Computed values

Formula  Space group  System  Functional  Remark  Energy measured from that of the Cm ordering with an unlike-pair fraction of 46% [meV atom⁻¹]
Hg₄S₂SeTe  No. 1  P1 configuration, 50% heteroatomic pairs  PBE  -  -4.682
Sn₄S₃Se₅  No. 8  Cm configuration, 54% heteroatomic pairs  LDA  doubtful: it includes the strain energy of another functional's geometry  0.347
InGaAl2Sb4  P1  P1 order with 50% unlike pairs  HSE06  doubtful: it includes the strain energy of another functional's geometry  0.532